Crystal  Space group  Case  Functional  Nearest-neighbor Zn-P distance (charge state -1) [Å]  off-center distance of the Zn dopant, charge state -1 [Å]
AlGa3P4  P-43m, no. 215  substitutional zinc on the gallium site, alloy with ordered site occupancies  HSE  2.37  0.00